Calculated properties

| Crystal | Symmetry | System | Functional | Remark | Result |
|---|---|---|---|---|---|
| calcium lead selenide Ca3PbSe4 | P4/mmm | - | sX-LDA | - | computed minimum direct band gap 1.366 eV |
| niobium vanadium carbide NbV5C4 | P4/m | - | BLYP | - | electronic DOS in a window of about ±0.2 eV centered on the Fermi energy 0.549 states/eV per atom |
| GeNaNbO6Sr | F-43m | in the NaSrSnNbO6 lattice | DFT-PBEsol | - | computed minimum direct band gap 2.300 eV |
| Hf2PtS2Se4 | Cm | [001] axis strained uniaxially by +1% | rev-vdW-DF2 | - | average volume per atom 23.1 Å3/atom |
| C3H9ClSi | P21/m | at 1 gigapascals | DD-RSH-CAM | - | computed minimum direct band gap 9.797 eV |
| CeFS | P4/nmm | ε_biax = +1.5% in the (001) plane | PBEsol+SOC | - | electronic DOS in a window of about ±0.2 eV centered on the Fermi energy 2.371 states/eV per atom; largest single-site spin moment (m_max) 0.818 Bohr magnetons; maximum absolute m_orb over all atomic sites 0.970 Bohr magnetons |
| intermetallic Ni3CuAl4 | Pmmm | - | PBEsol+DMFT | - | maximum dynamically screened moment of a d shell in the paramagnetic state 0.043 Bohr magnetons; largest equal-time local magnetic moment of any d shell 0.935 Bohr magnetons; mass enhancement m*/m 1.117 |
| zirconium titanium tin selenide Zr2TiSn2Se10 | P3m1 | - | hybrid DFT (HSE06) | - | computed band-gap energy 0.86 eV |
| mercury indium gallium selenide HgInGa4Se8 | P-42m | - | BEEF-vdW | - | electronic DOS in a window of about ±0.4 eV centered on the Fermi energy 0.301 states/eV per atom |
| Au3BrI2 | Imm2 | - | hybrid DFT (HSE06) | - | computed band-gap energy 1.05 eV |
| scandium iridium cobalt germanide ScIrCoGe | F-43m | at 10 gigapascals | DFT (r2SCAN) | - | average volume per atom 13.7 Å3/atom |
| Nb4TaC5 | I4/m | - | MS0 | - | electronic DOS in a window of about ±0.2 eV centered on the Fermi energy 0.344 states/eV per atom |
| NbAl5 | R32 | - | TM | - | electronic DOS in a window of about ±0.2 eV centered on the Fermi energy 0.245 states/eV per atom |
| intermetallic Ta3Pt4 | I4/mmm | - | rSCAN | - | electronic DOS in a window of about ±0.2 eV centered on the Fermi energy 0.453 states/eV per atom |
| barium vanadium manganese phosphide BaVMnP2 | I-4m2 | - | PBEsol+DMFT | - | maximum dynamically screened moment of a d shell in the paramagnetic state 1.917 Bohr magnetons; largest equal-time local magnetic moment of any d shell 2.611 Bohr magnetons |
| S2Sn3Te4 | P3m1 | [11-20] axis strained uniaxially by +3% | r2SCAN+D3(BJ) | doubtful | strain energy 4.560 meV atom⁻¹ |
| Al7As7InP | Cm | +3% (100) biaxial strain, out-of-plane dimension fixed | hybrid DFT (HSE06) | - | computed band-gap energy 2.03 eV |
| Ti3ZrC4 | Cmmm | - | DFT (r2SCAN) | - | average volume per atom 10.9 Å3/atom |
| Cl6CsKNaY | F-43m | - | DFT-PBEsol | - | orientationally averaged electronic relative permittivity εr,∞ 2.759; orientationally averaged refractive index in the long-wavelength limit 1.661; birefringence (ne − no) 0.000 |
| LiCuZnHfS4 | P222 | +1% uniaxial strain along [010] | r2SCAN0 | - | computed band-gap energy 3.45 eV |
| C22H12S4 | P-1 | - | rVV10 | doubtful: the cell isn't fully relaxed | harmonic average of the effective mass of holes over crystal directions 3.883 m_e; G_Hill 5.18 GPa; VRH Young's modulus 14.05 GPa; Poisson's ratio (Hill) 0.356 |
| ScCr4C4 | I4/m | +0.5% uniaxial strain along [110] | DFT (r2SCAN) | - | electronic DOS in a window of about ±0.2 eV centered on the Fermi energy 0.741 states/eV per atom; strain energy 0.123 meV atom⁻¹; longitudinal stress in uniaxial tension (+) or compression (−) 0.873 GPa |
| intermetallic Zr4Cu3Ni5Sn4 | P-43m | - | PET-OMat-S (machine-learned potential) | - | G_Hill 42.90 GPa; VRH Young's modulus 116.2 GPa; second-order elastic constant C11 165.1 GPa; second-order elastic constant C12 117.2 GPa; second-order elastic constant C44 63.35 GPa; Poisson's ratio (Hill) 0.355 |
| cubic CoGe | - | ε_biax = +1.5% in the (111) plane | DFT (r2SCAN) | - | average volume per atom 12.2 Å3/atom |
| Li2ZnBr2I2 | P1 | +2% uniaxial strain along [010], other dimensions held | HSE06+BSE | - | electron–hole binding energy of the lowest direct excitonic state 0.697 eV; lowest bright exciton energy 3.845 eV; refractive index n at 589 nm with electron-hole interaction 2.042 |
| hafnium vanadium fluoride HfVF6 | Fm-3m | - | PET-OMat-S (machine-learned potential) | - | bulk modulus 74 GPa |
| As2GaIn3Sb2 | Pmm2 | [010] axis strained uniaxially by +0.5% | DFT (r2SCAN) | - | cell length a 4.389 Å; b lattice parameter 4.436 Å; unit-cell edge length c 12.46 Å; ρ_calc 5.526 g/cm3; mean NN distance 2.657 Å; minimum first-shell distance around As 2.557 Å |
| BGaN2 | P-4m2 | - | DFT (r2SCAN) | - | electron effective mass m* 0.46 m_e |
| titanium ruthenium arsenide TiRuAs | P-62m | - | DFT (r2SCAN) | - | electronic DOS in a window of about ±0.2 eV centered on the Fermi energy 0.724 states/eV per atom |
| strontium gold arsenide SrAuAs | P63/mmc | - | DFT-PBEsol | - | second-order elastic constant C44 29.32 GPa; Poisson's ratio (Hill) 0.258; longitudinal wave velocity of the polycrystalline aggregate 3.714 km s⁻¹; polycrystalline shear wave velocity 2.122 km s⁻¹; Debye temperature from elastic wave velocities 242.9 K |
| intermetallic Pt5Ni3 | I-4m2 | - | hybrid DFT (HSE06) | - | computed band-gap energy 0.00 eV |
| S7Sb2 | P-1 | - | rev-vdW-DF2 | - | electron effective mass m* 0.63 m_e |